DFT results

According to GAM, the (100) surface of KPrTe₄ (potassium praseodymium telluride) (space group P4/nbm) (10.2 Å thick film) (remark: doubtful: it includes the strain energy of another functional's geometry) has a surface energy of 0.21 J/m².

According to optB86b-vdW+SOC, the (001) surface of MnAlSi (manganese aluminum silicide) (space group P4/nmm) (11.4 Å thick film) has a magnetic moment of 0.60 μB per atom.

At the r2SCAN level, the (001) surface of In₂Se (indium selenide) (space group Cmcm) (9.0 Å thick film) shows a mean distance to the nearest neighbour of 2.849 Å, a distance between the film's outermost nuclei of 6.459 Å and a shortest distance between two atoms of 2.799 Å.

At the r2SCAN level, Pd_Pt in Fe₃Pt intermetallic (space group R3̄m) (1 out of 8) shows a density of states within about 0.4 eV of the Fermi level of 0.580 states/eV per atom, a spin polarisation near the Fermi level of -51.13 %, a net spin moment of the cell of 73.33 μB and a largest spin moment on one atom of 3.032 μB.

At the PBEsol level, P_As in ordered In₀.₂₅Al₀.₇₅As₀.₂₅Sb₀.₇₅ (space group P1) (1 out of 4) shows a substitution energy of -0.07 eV.

According to DD-r²SCANH, Re_Zn in monoclinic WZnO₄ (1 out of 4) has a calculated widest gap near the Fermi level of 1.893 eV, a calculated gap between filled and empty levels of 0.905 eV, a net spin moment of the cell of 1 μB and a largest spin moment on one atom of 1.868 μB.

According to PBEsol, neutral v_Mn in MnHfF₆ (manganese hafnium fluoride) (space group Fm3̄m) (32-atom supercell) has a calculated widest gap near the Fermi level of 1.798 eV and a calculated gap between filled and empty levels of 0.000 eV.

In the lab, SnS2 (P-3m1) shows an ionisation energy of 6.54 eV. At the r²SCAN+rVV10 level, a free-standing 2D crystal of berndtite (SnS₂) (space group P3̄m1) (layer count 2) shows an ionization energy of 7.07 eV.

At the LDA level, a free-standing 2D crystal of MnIrCl₆ (manganese iridium chloride) (space group C2) (layer count 2) shows a work function of 6.29 eV.

According to MACE-MPA-0 (machine-learned potential), chalcopyrite ZnGeSb₂ (space group I4̄2d) has a volume of 29.4 Å³ per atom.

According to PBEsol, La7In (space group Fm-3m) has a density of states within about 0.4 eV of the Fermi level of 1.373 states/eV per atom.

According to HSE06, neutral v_Nb in NbRhAu intermetallic (space group I4mm) (27-atom supercell) has a density of states within about 0.4 eV of the Fermi level of 0.322 states/eV per atom.

According to HSE06, the (100) surface of BaAl2Te4 (space group P4/nbm) (8.4 Å film) has a surface energy of 0.17 J/m².

According to r2SCAN, Bi_Ti in LiNbO3-type TiZnO₃ (space group R3c) (1 out of 8) has a substitution energy of 7.86 eV.

At the r²SCANh level, neutral Zn_Pd (site 1 of 2) in Pd₃Zn₂O₈ (palladium zinc oxide) (space group C2/m) (26-atom supercell) shows a calculated widest gap near the Fermi level of 1.330 eV, a calculated gap between filled and empty levels of 0.000 eV, a net spin moment of the cell of 2 μB and a largest spin moment on one atom of 0.246 μB.

At the PBEsol level, Sb_Ca in ordered Sr₀.₅Ca₀.₅SnO₃ (space group Pmn2₁) (1 out of 4) shows a calculated widest gap near the Fermi level of 1.572 eV and a calculated gap between filled and empty levels of 0.000 eV.